First-principles data

Compound  Functional  Shortest nearest-neighbour distance across the interface [Å]  Interfacial dipole energy [eV]
film of hexagonal Nb₂GaC(0001) on hexagonal AlN(0001)B, coincidence cell 2  r2SCAN+rVV10  2.41  1.09